1. K2NaSbS2Se2 (Fmm2): PET-OMAD-S+D3(BJ) (machine-learned potential) (remark: doubtful: the cell and its end members may not have kept one structure) energy of mixing from Na3SbS2Se2 and K3SbS2Se2 in the Fmm2 structure -5.048 meV/atom